Computed values

Within HSE06 at r2SCAN's lattice, Be at an interstitial site adjacent to Al substituting for Ga in wurtzite gallium mononitride (charge state +2, Cs symmetry) (remark: further local modes may be missing) is found to have a ⟨d(Be–N)⟩ over 3 N neighbors of the defect Be of 1.673 Å and a ⟨d(Al–N)⟩ over 2 N neighbors of the defect Al of 1.846 Å.